DFT results

According to r2SCAN, La₂Rh₄CuP₃ in P4̄m2 has a maximum ρλ over the transport axes of 56.2 ×10⁻¹⁶ Ω m². According to r2SCAN, Sr₂Pt₄CuSb₃ in P4̄m2 has a maximum ρλ over the transport axes of 34.1 ×10⁻¹⁶ Ω m².